Within RPBE, the (11-23) face of Co4GaGe3 (R3, rhombohedral) is found to have a surface formation energy of 1.31 J/m^2.

Within DFT (PBEsol), the (130) face of Ba3CuGa2 (C2/c, monoclinic) is found to have a surface formation energy of 0.54 J/m^2.

The (01-12) face of SrHf(BO3)2 (R-3, rhombohedral) was studied in r2SCAN meta-GGA, where its surface formation energy equals 0.78 J/m^2.

Within r2SCAN+rVV10, the (310) face of Cd5SeS4 (Cmc21, orthorhombic) is found to have a surface formation energy of 0.52 J/m^2.

The (10-3) face of Tl3LaO6 (P21/m, monoclinic) was studied in r2SCAN meta-GGA, where its surface formation energy equals 0.79 J/m^2.

Within r2SCAN meta-GGA, the (110) face of Ag26MgF27 (Fm-3m, cubic) is found to have a surface formation energy of 0.50 J/m^2.

Within r2SCAN meta-GGA, the (131) face of SrYCl5 (C2/c, monoclinic) is found to have a surface formation energy of 0.24 J/m^2.

The (11-1) face of AgIr7N16 (P1, triclinic) was studied in r2SCAN meta-GGA, where its surface formation energy equals 0.79 J/m^2.

Within r2SCAN meta-GGA, the (112) surface of Ho2Ir2Zn (Immm) is found to have a surface formation energy of 1.41 J/m^2.

The (100) face of Bi17W3O34 (P1, triclinic) was studied in r2SCAN meta-GGA (remark: perhaps lowered by a distortion), where its surface formation energy equals 0.37 J/m^2.

Within r2SCAN+rVV10, the (001) face of AgZn2AlTe4 (I-42m, tetragonal) is found to have a surface formation energy of 0.48 J/m^2.

Within r2SCAN meta-GGA, the (01-1) surface of CaAl2Si6O16 (P1) is found to have a surface formation energy of 1.35 J/m^2.

The (0001) face of Mg2In2S5 (P-3m1, trigonal) was studied in r2SCAN+rVV10, where its surface formation energy equals 0.13 J/m^2.

Within r2SCAN meta-GGA, the (010) face of BaPbGeO4 (P212121, orthorhombic) is found to have a surface formation energy of 0.53 J/m^2.

The (0001) face of digadolinium carbide (R-3m, rhombohedral) was studied in r2SCAN+rVV10, where its surface formation energy equals 0.76 J/m^2.

The (010) face of titanium niobium oxide (Cm, monoclinic) was studied in r2SCAN meta-GGA, where its surface formation energy equals 0.88 J/m^2.

The (100) face of Zr8O3N (C2/m, monoclinic) was studied in r2SCAN meta-GGA, where its surface formation energy equals 1.81 J/m^2.

The (100) surface of CaPbAl4O8 (Imm2) was studied in r2SCAN meta-GGA, where its surface formation energy equals 1.36 J/m^2.

Within r2SCAN+rVV10, the (110) face of magnesium dodecaboride (Fm-3m, cubic) is found to have a surface formation energy of 2.44 J/m^2.

Within r2SCAN meta-GGA, the (110) surface of Mo3Re2C (P4132) is found to have a surface formation energy of 2.92 J/m^2.

The (311) face of CoAl2 (Fm-3m, cubic) (nonmagnetic calculation) was studied in r2SCAN meta-GGA, where its surface formation energy equals 1.63 J/m^2.

Within r2SCAN meta-GGA, the (331) face of TiFeSb (F-43m, cubic) is found to have a surface formation energy of 1.61 J/m^2.

The (001) surface of BiNi2SbO6 (P-1) was studied in r2SCAN+U+rVV10, where its surface formation energy equals 1.36 J/m^2.

The (21-31) face of V3C (P6322, hexagonal) was studied in r2SCAN meta-GGA, where its surface formation energy equals 2.96 J/m^2.